First-principles data

compound & symmetry & system & theory & displacement d$_{max}$ of the most displaced host atom [Å] \\
\hline
ordered CuIn$_{0.5}$Al$_{0.5}$O$_2$ & C2/m & neutral hydrogen interstitial, under -0.5% of biaxial strain in the (001) plane (on the ordered crystal's own axes), 32-atom cell & DFT-PBEsol & 0.165 \\
ThGeSe & I4/mmm & neutral hydrogen interstitial, 30-atom cell & DFT-r2SCAN & 0.485 \\
ordered Sc$_2$Mg$_{0.5}$Zn$_{0.5}$S$_4$ & F-43m & neutral zinc self-interstitial, 28-atom cell & DFT-PBEsol & 2.181 \\
Pt$_3$Ga$_7$ & Im-3m & neutral platinum self-interstitial, 40-atom cell & DFT-PBEsol & 0.169 \\